DFT (PBEsol) run on tetragonal Sr6AgIn in I4/mmm, #139, -1.5% uniaxial deformation along [110] finished: density of states within about 0.2 eV of the Fermi level = 0.949 states/eV per atom, energy relative to the unstrained cell = 0.820 meV/atom, uniaxial stress, positive in tension = -0.379 GPa
rev-vdW-DF2 run on monoclinic Li6Sr4TaNbN8 in C2, #5 finished: calculated band gap = 2.61 eV
HSE06 hybrid DFT run on orthorhombic SrLi2Pt in Cmcm, #63 finished: bulk modulus = 32 GPa
HSE06 hybrid DFT run on TaMnNiRh in I-4m2 (remark: doubtful: it relaxed to a cell whose proportions differ from the given one's by over 8%) finished: calculated band gap = 0.00 eV
r2SCAN meta-GGA run on monoclinic PbHgS2 in C2/m, #12 (remark: doubtful) finished: energy of formation = -0.35 eV per atom
DFT (PBEsol) run on tetragonal Nb8Au in I4/mmm, #139 finished: density of states within about 0.2 eV of the Fermi level = 0.862 states/eV per atom, shear modulus (Hill average) = 53.00 GPa, Young's modulus (Hill average) = 145.5 GPa, elastic constant C11 = 262.8 GPa, elastic constant C12 = 166.5 GPa, elastic constant C13 = 144.8 GPa
DFT-LDA run on hexagonal La2O3 in P-3m1, #164 finished: calculated smallest direct gap = 3.836 eV [experiment: La2O3 (C-form, Ia-3): optical gap = 5.6 eV (film, onset of strong absorption, UV absorption edge)]
WC run on rhombohedral InBiS2 in R-3m, #166 finished: bulk modulus = 63 GPa